DFT results

Ir6Ba4O19 [I23], wavelength: 633, thickness: 10 / r2SCAN / volume-normalized absorption cross-section of a small spherical particle in water, averaged over λ = 700–1350 nm 14.6 μm² per μm³ / average interband ε2 from 800 to 2500 nm 19.6
BiLa3O4 [P4/mmm] / r2SCAN / volume-normalized absorption cross-section of a small spherical particle in water, averaged over λ = 700–1350 nm 25.3 μm² per μm³ / volume-normalized absorption cross-section of a small spherical particle in water, averaged over λ = 400–700 nm 11.3 μm² per μm³